{"compound": "OsO2", "space_group": "P42/mnm", "method": "LDA", "μ_spin(Os) [μ_B]": 0.00}